formula  symmetry  system  functional  remark  result
A15 Nb3Ir  -  Ta on the Nb site, 1/24 substitution  r²SCAN  -  DOS near E_F (about ±0.4 eV) 0.685 states/eV per atom
U2Co2Al  P4/mbm  (100) surface plane, thickness t = 3.5 Å  r²SCAN  doubtful  surface energy per unit area 1.6 J/m²
YVO4  I41/amd  Cd on the vanadium site, 1/6 substitution  r²SCAN  -  ΔE_sub 12.7 eV
scheelite-type BaWO4  I41/a  Ge substituting for W, 1 in 4  r²SCAN  -  net spin magnetic moment per cell 2 μ_B; largest single-site spin moment (m_max) 0.561 μ_B